{"compound": "La3FeC3", "space_group": "Cmcm", "system": "(010) surface, 10.6 Å film", "method": "r2SCAN", "average DOS within approximately ±0.2 eV of the Fermi level [states/eV per atom]": 0.419, "spin polarization near the Fermi level [%]": 24.86, "maximum atom-resolved spin moment [μB]": 1.765}
{"compound": "tetragonal Pd₂YZn₄(100)", "space_group": "P4₂/mnm", "system": "11.0 Å film", "method": "r2SCAN", "average DOS within approximately ±0.2 eV of the Fermi level [states/eV per atom]": 0.447}
{"compound": "hexagonal CuMoNi(112̄0)", "space_group": "P6̄m2", "system": "4.1 Å film", "method": "r2SCAN", "average DOS within approximately ±0.2 eV of the Fermi level [states/eV per atom]": 1.250}
{"compound": "hexagonal Ga₃Ir₂NiTi₃(101̄0)", "space_group": "P6̄2m", "system": "18.4 Å film", "method": "r2SCAN+rVV10", "average DOS within approximately ±0.2 eV of the Fermi level [states/eV per atom]": 0.501}
{"compound": "tetragonal AgMoPt₂(110)", "space_group": "P4/mmm", "system": "3.9 Å film", "method": "r2SCAN+SOC", "remark": "doubtful", "average DOS within approximately ±0.2 eV of the Fermi level [states/eV per atom]": 0.922}
{"compound": "tetragonal InLa₆Zn", "space_group": "I4/mmm", "method": "SOGGA", "average DOS within approximately ±0.2 eV of the Fermi level [states/eV per atom]": 1.292}
{"compound": "SrAgIn2Sn", "space_group": "I4mm", "system": "(100) surface, 4.6 Å film", "method": "PBEsol", "average DOS within approximately ±0.2 eV of the Fermi level [states/eV per atom]": 0.553}
{"compound": "hexagonal InSn(112̄0)", "space_group": "P6̄m2", "system": "9.7 Å film", "method": "PBEsol", "remark": "doubtful", "average DOS within approximately ±0.2 eV of the Fermi level [states/eV per atom]": 0.603}